Calculated properties

Calculations on In3Se3S (R-3m, rhombohedral) with PBEsol yield a cell volume per atom of 26 Å³/atom.
With r2SCAN, we obtain for Sr2IrPtGa4 (Amm2, orthorhombic) ((001)-plane biaxial strain: +0.75%) a cell volume per atom of 22 Å³/atom.